formula & case & functional & remark & result \\
\hline
N vacancy near the interface of SiO$_{2}$ deposited on the polar faces of Al$_{0.25}$Ga$_{0.75}$N & 5.8 Å into Al$_{0.25}$Ga$_{0.75}$N from interface 2, N-polarity (000$\bar{1}$) face of Al$_{0.25}$Ga$_{0.75}$N touching SiO$_{2}$, 2 bonds to Al and 2 to Ga & hybrid DFT (HSE06) & one site in one model; includes a wider rearrangement of the stack; this method missed its lab check & defect transition level above the valence band of Al$_{0.25}$Ga$_{0.75}$N for charge +1 → 0, without lattice relaxation after the transition 4.08 eV; relaxation energy after the vertical transition from charge +1 to 0 0.74 eV; defect transition level above the valence band of Al$_{0.25}$Ga$_{0.75}$N for charge 0 → +1, without lattice relaxation after the transition 2.47 eV; relaxation energy after the vertical transition from charge 0 to +1 0.87 eV; configuration-coordinate difference ΔQ between the +1 and 0 charge states 3.2 amu^½ Å \\
amorphous Ga-Zn oxide (Ga:Zn = 2:1) & O atom (bonded to 2 Ga and 1 Zn; 3.67 Å from the defect) at an O vacancy with two H 3.4 and 5.8 Å away (charge +2; as one H on metal and a hydroxyl; the missing O was bonded to 2 Ga and 1 Zn; the metals nearest to the vacant site are Ga at 1.7 Å, Ga at 2.0 Å, Zn at 2.2 Å, Ga at 3.3 Å and Zn at 3.4 Å) & HSE06 on r²SCAN geometries & such values missed their lab check; a learned potential made the glass; includes a lasting rearrangement of the glass & NQCC C_Q for ¹⁷O 5.72 MHz \\
fluorinated MgO(111), with 13.1 F per nm² & reaction Mg* + 2 F* → Mg vacancy + MgF2(g) at a top Mg atom (originally bonded to 3 O and 3 F), 1.22 nm² cell & HSE06-D3(BJ)//r²SCAN+rVV10 & not checked against measurements & E$_{des}$(etch product) 7.12 eV \\
C-type Y$_{2}$O$_{3}$ & Ca–Ca complex (CaY–CaY), charge -1, spin 1/2, on the Y site with 6 O at a mean 2.28 Å and the Y site with 6 O at a mean 2.28 Å, about C1 symmetry, nucleus: Y with 6 O at 2.25 to 2.29 Å, 2.29 Å from the atom with the most spin & r²SCAN on HSE06 geometries & this charge is never the stable one & ∫(ρ↑ − ρ↓) dV over the atom's Voronoi cell -0.012 electrons \\